TiPd₂Mg [No. 123]
functional: PBE
average Fermi velocity: 3.144 10⁵ m/s

YNb [No. 221]
functional: PBE
average Fermi velocity: 3.484 10⁵ m/s
energy relative to the P6̄m2 phase: 107.2 meV/atom